A Ga atom (bonded to 4 O; 2.81 Å from the defect) at interstitial H (charge +1; as a hydroxyl; nearest metals In at 2.4 Å, In at 2.7 Å, Zn at 2.8 Å, Ga at 2.8 Å and In at 2.9 Å) in InGaZnO₄ with an amorphous structure was studied in HSE06 on r²SCAN geometries (remark: such values missed their lab check; a learned potential made the glass), where its quadrupole coupling C_Q of ⁷¹Ga equals 10.3 MHz.
Within LAK on r²SCAN geometries, a Ga atom (bonded to 4 O; 3.47 Å from the defect) at an O vacancy (charge 0; the missing O was bonded to 3 Ga; nearest metals Ga at 1.1 Å, Ga at 1.7 Å, Ga at 2.6 Å, Ga at 3.1 Å and Ga at 3.5 Å) in Ga₂O₃ with an amorphous structure (remark: such values missed their lab check; a learned potential made the glass) is found to have a quadrupole coupling C_Q of ⁷¹Ga of 23.2 MHz.
A Ga atom (bonded to 5 O at 1.88 to 2.17 Å) in amorphous oxide of Ga and Zn in the atomic ratio 2:1 (defect-free, melt-quenched sample 1) was studied in LAK on r²SCAN geometries (remark: such values missed their lab check; a learned potential made the glass), where its quadrupole coupling C_Q of ⁷¹Ga equals -11.6 MHz.
Within HSE06 on r²SCAN geometries, a Ga atom (bonded to 4 O; 3.64 Å from the defect) at interstitial H (charge +1; as a hydroxyl; nearest metals In at 2.5 Å, In at 2.7 Å, Zn at 2.7 Å, In at 2.9 Å and In at 3.1 Å) in amorphous In-Ga-Zn-O (In:Ga:Zn = 10:1:1) (remark: such values missed their lab check; a learned potential made the glass; the sign means little, as η is near 1) is found to have a quadrupole coupling C_Q of ⁷¹Ga of -14.7 MHz.